compound	space group	theory	remark	energy relative to the composition-weighted average of Cs2SnI6 and Rb2SnI6 in their Fm-3m forms [meV atom⁻¹]
CsRbSnI6	F-43m	r2SCANh	doubtful: it includes the strain energy of another functional's geometry	0.348